molybdenum thermal ALD on Mo(110), precursor MoCl5, second reactant CH3CH2I, third reactant H2, doses: 10 Pa for 2 s then 100 Pa for 10 s then 100 Pa for 10 s, with 5 s purges; a mean-field microkinetic model on optB88-vdW//rev-vdW-DF2 (worse than guessing on published processes) (remark: this model missed its lab check; no growth of Mo, with solid MoCl2 favoured; that may be false, as this functional puts deposition too far uphill); net Mo loading per cycle at T = 100 °C 0.00 atoms/nm²; net Mo loading per cycle at T = 200 °C 0.00 atoms/nm²; net Mo loading per cycle at T = 300 °C 0.00 atoms/nm²